| formula | symmetry | method | result | lab value |
|---|---|---|---|---|
| SrRe2O8 | P21/c | r2SCAN meta-GGA | theoretical density 4.84 g/cm³; formation energy with respect to competing phases -195 meV atom⁻¹; atomization energy per atom 5.80 eV/atom | SrRe2O8 (phase not stated): density 4.95 g/cm³ |
| Nb6Zr | I4/mmm, No. 139 | r2SCAN meta-GGA | theoretical density 8.22 g/cm³; formation energy with respect to competing phases 39 meV atom⁻¹; atomization energy per atom 6.29 eV/atom; D(EF) 1.49 per eV per atom | - |
| Ge2Li2Mg5Te8 | P-3m1, No. 164 | r2SCAN+rVV10 | theoretical density 4.96 g/cm³; atomization energy per atom 3.15 eV/atom | - |
| NbRuAs | Ima2 | r2SCAN meta-GGA | theoretical density 9.71 g/cm³; formation energy with respect to competing phases 130 meV atom⁻¹; atomization energy per atom 5.67 eV/atom; D(EF) 0.63 per eV per atom | - |